Calculated properties

crystal, case, method, remark, change in adsorption energy from the clean surface (positive if weaker) [eV]
Al(CH3)2Cl on Al-terminated Al3Ti(110) with 8.6 Br atoms per nm² preadsorbed, simulation cell of 1.4 nm² in the surface plane, rev-vdW-DF2, this method missed its lab check on clean surfaces; the surface itself rearranges; the layer rearranges into a lower form than its reference; an adsorbate has partly split; an adsorbed state may be short-lived; may include a further rebuilding of the surface; it binds differently on the clean surface, 0.77
COOH(ads) on Ir(211) precovered with cyclopentadienyl (Cp) groups at 1.6 per nm², simulation cell of 1.82 nm² in the surface plane, RPBE//rev-vdW-DF2, the same calculation in rev-vdW-DF2 missed its lab check on clean surfaces; the clean surface's cell may differ in width, -0.02
SiH3SiHSiH3 adsorbed on Co/Si-terminated CoSi(100) precovered with 1.9 (EtCp) per nm², 1.56 nm² cell, RPBE//rev-vdW-DF2, the same calculation in rev-vdW-DF2 missed its lab check on clean surfaces; the clean surface's cell may differ in width, 0.92
CO-precovered Mo(110) (10.7 CO per nm²) with adsorbed MoO2I2, simulation cell of 1.12 nm² in the surface plane, optB88-vdW//rev-vdW-DF2, "the same calculation in rev-vdW-DF2 missed its lab check on clean surfaces; the layer rearranges into a higher form than its reference, and a lower one may exist; it may split as it lands", 4.76
SiCl4 on the Ni/Si-terminated (111) facet of NiSi after preadsorption of 1.9 Cp rings per nm², simulation cell of 1.54 nm² in the surface plane, optB88-vdW//rev-vdW-DF2, the same calculation in rev-vdW-DF2 missed its lab check on clean surfaces; the clean surface's cell may differ in width, -0.19
RhCl(PF3)2 adsorbed on Rh(211) precovered with 5.6 Al per nm², 1.78 nm² cell, rev-vdW-DF2, this method missed its lab check on clean surfaces; an adsorbed state may be short-lived; it may split as it lands; a bond is so stretched that an adsorbate may be little more than its pieces; the clean surface was searched harder than the layer, 0.36
SiHCl3 adsorbed on Si-terminated MnP-type RhSi(011) (axes b < a < c) precovered with 7.6 Cl per nm², simulation cell of 1.58 nm² in the surface plane, RPBE//rev-vdW-DF2, the same calculation in rev-vdW-DF2 missed its lab check on clean surfaces; it binds differently on the clean surface, -0.05
SiHI2 adsorbed on Si-terminated Mo3Si(110) precovered with 5.9 O per nm², 1.35 nm² cell, optB88-vdW//rev-vdW-DF2, "the same calculation in rev-vdW-DF2 missed its lab check on clean surfaces; the layer rearranges into a higher form than its reference, and a lower one may exist; an adsorbed state may be short-lived", 0.30
Ru(C2H5)Cp(CO)2 adsorbed on Ru(10-15) precovered with 4.1 C2H5 per nm², 1.69 nm² cell, rev-vdW-DF2, this method missed its lab check on clean surfaces; it binds differently on the clean surface, 1.47
"Al(CH3)2Cl adsorbed on the PF3-precovered (3.3 nm⁻²), Al/Co-terminated CoAl(110) surface", simulation cell of 0.91 nm² in the surface plane, rev-vdW-DF2, this method missed its lab check on clean surfaces; an adsorbate has partly split; an adsorbed state may be short-lived; it may split as it lands, 0.29
SiHI2 adsorbed on the Si-terminated (10-12) face of NbSi2 after preadsorption of 7.8 CH3O species per nm², simulation cell of 1.53 nm² in the surface plane, r²SCAN+rVV10//rev-vdW-DF2, "the same calculation in rev-vdW-DF2 missed its lab check on clean surfaces; the surface itself rearranges; includes a transfer of charge that depends on the cell, and is probably overstated; an adsorbed state may be short-lived; it binds differently on the clean surface", 1.53
SiCl4 adsorbed on Si-terminated C54-TiSi2(111) precovered with 3.3 (Cp) per nm², simulation cell of 1.82 nm² in the surface plane, rev-vdW-DF2, this method missed its lab check on clean surfaces; the clean surface's cell may differ in width, -0.03
AlCl3 adsorbed on Al-terminated RuAl(100) precovered with 2.5 acac per nm², "1.61 nm² cell, acac: acetylacetonate", optB88-vdW//rev-vdW-DF2, the same calculation in rev-vdW-DF2 missed its lab check on clean surfaces; the clean surface's cell may differ in width; it binds differently on the clean surface, -0.33
SiH2Cl2 adsorbed on the Si-terminated (10-12) face of TaSi2 after preadsorption of 3.9 N(CH3)2 species per nm², simulation cell of 1.53 nm² in the surface plane, RPBE//rev-vdW-DF2, the same calculation in rev-vdW-DF2 missed its lab check on clean surfaces; an adsorbed state may be short-lived; it may split as it lands; it binds differently on the clean surface, 0.19
SiH3SiH2SiH2 adsorbed on Ni-terminated δ-Ni2Si(100) (axes b < a < c) precovered with 13.4 Si per nm², 1.05 nm² cell, r²SCAN+rVV10//rev-vdW-DF2, the same calculation in rev-vdW-DF2 missed its lab check on clean surfaces; the surface itself rearranges; an adsorbate has partly split, 2.83
MoCl4 adsorbed on Si-terminated tetragonal MoSi2(112) precovered with 6.5 CH3 per nm², 1.24 nm² cell, r²SCAN+rVV10//rev-vdW-DF2, "the same calculation in rev-vdW-DF2 missed its lab check on clean surfaces; the surface itself rearranges; the layer rearranges into a higher form than its reference, and a lower one may exist; it may split as it lands; the layer has a lower arrangement that the search missed; may include a further rebuilding of the surface", 2.03
WBr5 on Si-terminated tetragonal WSi2(112) in the presence of preadsorbed bromine (5.6 × 10¹⁴ atoms/cm²), simulation cell of 1.24 nm² in the surface plane, r²SCAN+rVV10//rev-vdW-DF2, "the same calculation in rev-vdW-DF2 missed its lab check on clean surfaces; the surface itself rearranges; the layer rearranges into a higher form than its reference, and a lower one may exist; the layer has a lower arrangement that the search missed; it binds differently on the clean surface", 3.05
AlH(CH3) adsorbed on the I-precovered Al-terminated θ-CuAl2(001) surface (6.8 I atoms/nm²), simulation cell of 1.46 nm² in the surface plane, optB88-vdW//rev-vdW-DF2, the same calculation in rev-vdW-DF2 missed its lab check on clean surfaces; the surface itself rearranges; it binds differently on the clean surface, -0.30
SiH2I2 adsorbed on Ru/Si-terminated CsCl-type RuSi(110) precovered with 16.5 Ru per nm², simulation cell of 0.97 nm² in the surface plane, RPBE//rev-vdW-DF2, the same calculation in rev-vdW-DF2 missed its lab check on clean surfaces; the program warned about an electronic state; an adsorbed state may be short-lived; it may split as it lands; it binds differently on the clean surface, 0.46
Al(CH3)3 adsorbed on the Al-terminated Al3Ta(110) surface precovered with 17.2 Al atoms/nm², simulation cell of 1.4 nm² in the surface plane, optB88-vdW//rev-vdW-DF2, the same calculation in rev-vdW-DF2 missed its lab check on clean surfaces; an adsorbed state may be short-lived; it binds differently on the clean surface, 0.33
Ni(CH2CHCH2)2 adsorbed on the Si-terminated (111) face of NiSi2 after preadsorption of 5.2 CH2CHCH2 species per nm², simulation cell of 1.15 nm² in the surface plane, r²SCAN+rVV10//rev-vdW-DF2, the same calculation in rev-vdW-DF2 missed its lab check on clean surfaces; the surface itself rearranges; it may split as it lands; the layer has a lower arrangement that the search missed; the search may have missed a lower arrangement of the layer; it binds differently on the clean surface, 2.55
SiH2Cl2 adsorbed on Si-terminated IrSi(011) (axes b < a < c) precovered with 4.4 PF3 per nm², simulation cell of 1.57 nm² in the surface plane, r²SCAN+rVV10//rev-vdW-DF2, the same calculation in rev-vdW-DF2 missed its lab check on clean surfaces; an adsorbed state may be short-lived, 0.15
Ni(iPr-amd)2 adsorbed on Al/Ni-terminated NiAl(110) precovered with 21.9 Ni per nm², "1.64 nm² cell, iPr-amd: N,N'-diisopropylacetamidinate", optB88-vdW//rev-vdW-DF2, the same calculation in rev-vdW-DF2 missed its lab check on clean surfaces; it binds differently on the clean surface, -2.44